First-principles data

Formula, Space group, Case, Functional, Remark, Maximum local spin moment [μ_B]
cubic CaSiO3 perovskite, Pm-3m, "W substituting for Si, 1 in 8", LDA, "doubtful: differences from other cells or methods may come from unequal k-meshes, smearings or other settings", 1.427
VNb2O6, C2/m, -, HSE06, -, 2.666